Calculations on a two-dimensional (2D) nanosheet of SnGeTeSe$_{3}$ with GGA-PBEsol yield a DOS within ~0.4 eV of E$_{F}$ of 0.325 states/eV per atom and a mixing energy relative to isostructural SnGeSe$_{4}$ and SnGeTe$_{4}$ sheets of 4.590 meV/atom.

Calculations on an antimony-on-germanium substitution (next to 1 Ge and 3 Si) in trigonal ordered Ge$_{1.5}$Si$_{1.5}$C [P3m1] (1 in every 12 substituted) with GFN1-xTB (tight binding) yield a DOS within ~0.4 eV of E$_{F}$ of 0.260 states/eV per atom.

Calculations on a neutral vacant sulfur site (site 2 of 3) in trigonal ordered CuS$_{0.5}$Se$_{0.5}$ [P3m1] (supercell of 36 atoms) with GGA-PBE yield a DOS within ~0.4 eV of E$_{F}$ of 0.419 states/eV per atom.

With GGA-PBEsol, we obtain for a germanium-on-aluminum substitution in cubic ThAl$_{2}$ [Fd$\bar{3}$m] (1 in every 16 substituted) a DOS within ~0.4 eV of E$_{F}$ of 0.812 states/eV per atom.

Calculations on a boron-on-carbon substitution (next to 4 Hf and 2 Ta) in tetragonal HfTa$_{2}$C$_{3}$ [I4/mmm] (1 in every 15 substituted) with GGA-PBEsol yield a DOS within ~0.4 eV of E$_{F}$ of 0.294 states/eV per atom.

Calculations on rhombohedral Rh$_{5}$PtB$_{6}$ [R32] with GGA-PBEsol yield a DOS within ~0.4 eV of E$_{F}$ of 0.231 states/eV per atom.

Calculations on a neutral vacant silicon site (site 1 of 5) in monoclinic ordered TiSi$_{0.875}$Ge$_{0.125}$ [C2/m] (supercell of 32 atoms) with GGA-PBEsol yield a DOS within ~0.4 eV of E$_{F}$ of 0.678 states/eV per atom.

With GGA-PBE, we obtain for a neutral Mo-on-Ti antisite in TiMoN2 [P-6m2] (36-atom cell) a DOS within ~0.4 eV of E$_{F}$ of 0.306 states/eV per atom.

Calculations on a phosphorus-on-oxygen substitution (next to 1 Ir and 2 Ti) in orthorhombic TiIrO$_{4}$ [Pmmm] (1 in every 16 substituted) with r2SCAN meta-GGA yield a DOS within ~0.4 eV of E$_{F}$ of 0.290 states/eV per atom.

With GGA-PBEsol, we obtain for rock-salt ZrN [Fm-3m] a DOS within ~0.4 eV of E$_{F}$ of 0.322 states/eV per atom.

Calculations on a neutral vacant cobalt site in rhombohedral CoFe [R$\bar{3}$m] (supercell of 32 atoms) with GGA-PBE yield a DOS within ~0.4 eV of E$_{F}$ of 1.157 states/eV per atom, a spin polarisation near the Fermi level of -48.68 %, a net spin magnetization integrated over the cell of 66 Bohr magnetons and a largest on-site spin moment of 2.603 Bohr magnetons.

With GGA-PBEsol, we obtain for a neutral vacant nitrogen site in delta′-Ti$_{2}$N (supercell of 30 atoms) a DOS within ~0.4 eV of E$_{F}$ of 0.613 states/eV per atom.